{"compound": "PtNi2", "system": "(001) film, about 11 Å thick, with Co for the outermost Ni", "method": "DFT-HSE06", "remark": "doubtful: the cells may be in different spin or electronic states, so their differences needn't come from the stated change", "net magnetic moment [μB/atom]": 0.96}
{"compound": "PdNi4", "space_group": "I4/mmm", "system": "(110) face, 9.0 Å thin film", "method": "HISS", "remark": "doubtful: the cells may be in different spin or electronic states, so their differences needn't come from the stated change", "net magnetic moment [μB/atom]": 0.78}
{"compound": "Ta4Cr", "system": "thin film exposing the (100) face, thickness ≈ 7 Å, indexed as {210} in the underlying cubic cell, V substituted for the outermost Ta", "method": "SCAN+rVV10", "remark": "doubtful", "net magnetic moment [μB/atom]": 0.63}
{"compound": "VCo6Ge6", "space_group": "P6/mmm", "system": "(10-11) face, 11.2 Å thin film", "method": "DFT-r2SCAN", "net magnetic moment [μB/atom]": 0.72}
{"compound": "FeRh5Ga4", "space_group": "P4/mmm", "system": "(110) surface, 8.4 Å film", "method": "DFT-r2SCAN", "net magnetic moment [μB/atom]": 0.44}
{"compound": "CoPd3", "space_group": "P4/mmm", "system": "(110) face, 7.6 Å thin film", "method": "DFT-r2SCAN", "net magnetic moment [μB/atom]": 0.78}
{"compound": "ZrVS4", "space_group": "Pc", "system": "(010) face, 12.0 Å thin film", "method": "DFT-HSE06", "net magnetic moment [μB/atom]": 0.17}
{"compound": "Mo2VSe5Te", "space_group": "Cm", "method": "BEEF-vdW", "net magnetic moment [μB/atom]": 0.08}
{"compound": "FePt2Au", "space_group": "R-3m", "system": "(11-20) surface, 6.9 Å film", "method": "DFT-PBEsol", "net magnetic moment [μB/atom]": 0.95}
{"compound": "IrIn2BiO8", "space_group": "Cmmm", "system": "(010) face, 10.4 Å thin film", "method": "r²SCAN+rVV10", "remark": "not the ground state", "net magnetic moment [μB/atom]": 0.17}
{"compound": "FeIr4Zn", "system": "thin film exposing the (110) face, ≈8 Å thick, Fe → Mn substitution at the outermost Fe sites", "method": "DFT (LDA)", "net magnetic moment [μB/atom]": 0.42}
{"compound": "trimanganese silicide", "space_group": "Fm-3m", "method": "DFT-PBEsol", "remark": "doubtful", "net magnetic moment [μB/atom]": 0.27}
{"compound": "MnIr4", "space_group": "I4/m", "system": "(001) face, 7.6 Å thin film", "method": "DFT-PBEsol", "remark": "not the ground state", "net magnetic moment [μB/atom]": 0.50}
{"compound": "Fe5Co4", "space_group": "I4/mmm", "system": "(110) face, 5.9 Å thin film", "method": "DFT-PBEsol", "net magnetic moment [μB/atom]": 2.26}
{"compound": "RbCrF6", "space_group": "R-3", "system": "(11-20) face, 3.8 Å thin film", "method": "rMS-RPBEl", "net magnetic moment [μB/atom]": 0.12}
{"compound": "Rb2MnHgCl6", "space_group": "Fm-3m", "system": "(100) face, 10.8 Å thin film", "method": "DFT-r2SCAN", "remark": "not the ground state", "net magnetic moment [μB/atom]": 0.50}